formula & space group & functional & result \\
\hline
hexagonal Mn$_4$AlSiC$_2$ & P$\bar{6}$m2, No. 187 & r²SCAN & total magnetic moment per atom 0.00 Bohr magnetons per atom \\
triclinic barium hexafluoroarsenate & P$\bar{1}$, No. 2 & r2SCAN + SOC & spin splitting of the valence band 0.00 meV; linear spin-splitting coefficient for holes 0.00 eV Å; spin-splitting energy ΔE (CB) 0.00 meV; conduction band spin splitting parameter α$_c$ 0.00 eV Å \\